Simulation summary

When the (10-10) surface of Sc4PdCu2Ga [R-3m] (6.6 Å film) is calculated with HISS (remark: doubtful: it includes the strain energy of another functional's geometry), the surface energy γ is 1.5 J/m².
When a neutral Mn monovacancy (VMn) in F6HfMn [No. 225] (32-atom cell) is calculated with r²SCAN+rVV10, the total magnetic moment per cell is 13 Bohr magnetons and the largest atomic spin magnetic moment is 3.860 Bohr magnetons.
We ran LDA on P substituting for Se (next to 3 Pt) in Sn3PtS6Se2 [P3m1] (1 in 6) (remark: doubtful: the moment doesn't fit the electron count, so bands are partly filled on this k-mesh) and found that its total magnetic moment per cell is 0.827 Bohr magnetons and its largest atomic spin magnetic moment is 0.255 Bohr magnetons.
When Y3Rh2Ag [P4/mmm] is calculated with PBEsol (remark: without LO-TO splitting), the highest-frequency Γ mode without LO–TO splitting is 194 cm⁻¹.
When Ce3Rh2 [No. 148] is calculated with HSE06 (remark: doubtful: it includes the strain energy of another functional's geometry), the formation enthalpy is -0.7 eV atom⁻¹.
When Mg incorporated on the Sc sublattice (MgSc) (11-fold site) in Sb2Sc6W [No. 157] (1 in 18) is calculated with r2SCAN, the a-axis lattice constant is 7.584 Å, the lattice parameter c is 4.146 Å, the doped-site bond distance d_avg, averaged over the 11 nearest neighbours is 3.254 Å and the volume change per atom is 0.207 %.
When neutral antisite Hf on the Ta sublattice (HfTa) in C5Hf3Ta2 [No. 12] (30-atom cell) is calculated with HSE06, the DOS within ~0.4 eV of E_F is 0.194 states/eV per atom.
When a neutral Ga monovacancy (VGa) (site 3 of 7) in ordered In0.125Ga0.875Te0.125Se0.875 [No. 1] (32-atom cell) is calculated with rev-vdW-DF2 (remark: doubtful: the moment doesn't fit the electron count, so bands are partly filled on this k-mesh), the calculated largest gap near E_F is 0.475 eV and the calculated HOMO-LUMO gap is 0.000 eV.
When ordered Cd0.8Hg0.2O (001) [No. 87] (9.4 Å film) is calculated with PBEsol+D3(BJ) (remark: doubtful), the electron work function is 5.0 eV.
We ran LDA on a neutral Y monovacancy (VY) (site 1 of 2) in InTe5Y6 [No. 12] (36-atom cell) and found that its DOS within ~0.4 eV of E_F is 0.393 states/eV per atom.
We ran optB88-vdW on a neutral S-on-W antisite (next to 4 S and 2 Se) in W2S3Se [Pc] (48-atom cell, from the pure elements) (remark: doubtful: it includes the strain energy of another functional's geometry) and found that its E_form is 5.5 eV.
When InSe4Y8 (101) [No. 87] (3.8 Å film) is calculated with PBEsol, the surface energy γ is 1.1 J/m².